## Ag4Al5 (P-1), (100) surface, 12.1 Å film
HSE12 results
theoretical energy band gap: 0.0 eV

## Mg$_{4}$ScRh$_{5}$ (P4/mmm, #123)
HSE06 results
theoretical energy band gap: 0.0 eV

## (1 1 0)-oriented TiV$_{2}$Ir surface (Ama2, #40), 9.8 Å slab
GGA-PBEsol results
theoretical energy band gap: 0.0 eV

## Nb2Ni2GeSi (Pmc21)
HSE12 results
theoretical energy band gap: 0.0 eV

## (11-20)-oriented MgInVCl$_{6}$ surface (P312, #149), 6.3 Å slab
HSE06 results
theoretical energy band gap: 2.8 eV

## (0 1 0)-oriented Au$_{4}$ZnGe surface (Fddd, #70), 8.9 Å slab
HSEsol results
theoretical energy band gap: 0.0 eV

## (1 1 0)-oriented Y$_{2}$ZnIn surface (Fm-3m, #225), 7.7 Å slab
HSE06 results
theoretical energy band gap: 0.0 eV

## (1 1 0)-oriented Sc$_{3}$Au$_{2}$Cu surface (P4/mmm, #123), 4.7 Å slab
HSE06 results
theoretical energy band gap: 0.0 eV

## (1 0 0)-oriented Rb$_{4}$KF$_{5}$ surface (I4/m, #87), 8.8 Å slab
HISS results
theoretical energy band gap: 7.2 eV

## (11-20)-oriented Mg$_{2}$Cd$_{3}$S$_{5}$ surface (R-3m, #166), 7.5 Å slab
HISS results
theoretical energy band gap: 2.1 eV

## (11-20)-oriented RuNi surface (P3m1, #156), 6.6 Å slab
HISS results
theoretical energy band gap: 0.0 eV

## (1 0 1)-oriented Ca$_{5}$Ag$_{4}$Zn surface (P4/mmm, #123), 3.6 Å slab
HSEsol results
theoretical energy band gap: 0.0 eV

## (10-10)-oriented Mg$_{3}$Y$_{3}$AuCu$_{2}$ surface (P-62m, #189), 6.4 Å slab
HSE12 results
theoretical energy band gap: 0.0 eV

## (0 1 0)-oriented VPd$_{6}$Cu$_{5}$ surface (Cmmm, #65), 5.8 Å slab
r2SCAN+SOC results
theoretical energy band gap: 0.0 eV

## (11-20)-oriented Cd$_{2}$HgZn$_{2}$Se$_{5}$ surface (R3m, #160), 8.3 Å slab
HSE06 results
theoretical energy band gap: 2.1 eV

## (10-10)-oriented NiZn$_{2}$Al$_{6}$ surface (P-62m, #189), 11.9 Å slab
r²SCAN results
theoretical energy band gap: 0.0 eV

## (1 0 0)-oriented MgBeSn$_{2}$As$_{4}$ surface (I-4, #82), 8.7 Å slab
HSE06 results
theoretical energy band gap: 1.1 eV

## (1 0 0)-oriented RhNi surface (I4$_{1}$/amd, #141), 5.4 Å slab
HSEsol results
theoretical energy band gap: 0.0 eV

## (1 0 1)-oriented AgBiF$_{4}$ surface (P4/mmm, #123), 13.0 Å slab
r²SCAN results
theoretical energy band gap: 2.4 eV

## Ca$_{6}$Zn$_{5}$Sn (Immm, #71)
AM05 results
theoretical energy band gap: 0.0 eV

## (1 0 1)-oriented Ir$_{3}$Ge surface (I4/mcm, #140), 4.4 Å slab
GGA-PBEsol results
theoretical energy band gap: 0.0 eV

## ZrTa$_{2}$N (P4/nmm, #129)
SG4 results
theoretical energy band gap: 0.0 eV

## Mo2P3 (C2/m)
HSE06 results
theoretical energy band gap: 0.0 eV

## (1 0 0)-oriented La$_{2}$Sc$_{2}$Bi$_{2}$P surface (I4/mmm, #139), 9.7 Å slab
HSE06 results
theoretical energy band gap: 0.0 eV